First-principles data

[HSE06 ΔSCF] bilayer of a-HfO2 on top of a-SiO2, Hf atom (bonded to 5 O at 1.95 to 2.12 Å; 4.5 Å from the defect's centre; 1.3 Å into the amorphous HfO2 from the interface) at an O vacancy with added H (charge +3; 0.9 Å into the amorphous HfO2 from the interface) in a stack (remark: atoms' shifts narrowly missed their lab check; one small model of the interface; includes a wider rearrangement of the stack; atoms move off their sites; the passivant doesn't stay bonded at the defect; the frozen core made Hf's shifts 21% too large in test molecules): defect-induced shift in the Hf 4f binding energy of the same atom = 1.21 eV
[HSE06 ΔSCF] HfO2/SiO2 gate stack on Si(110), Hf atom (bonded to 6 O at 1.94 to 2.44 Å; 2.0 Å from the defect's centre; 3.4 Å into the amorphous HfO2 from the SiO2/HfO2 interface nearest the channel's upper face) at an O vacancy (charge +2; 3.5 Å into the amorphous HfO2 from the SiO2/HfO2 interface nearest the channel's upper face) in a stack (remark: atoms' shifts narrowly missed their lab check; one small model of the interface; includes a wider rearrangement of the stack; atoms move off their sites; the defect has rebonded away from its first site; a final state kept from drawing electrons into an empty level; the frozen core made Hf's shifts 21% too large in test molecules): Hf 4f chemical shift from the average binding energy in the bulk-like region of the amorphous HfO2 in the absence of the defect = 0.52 eV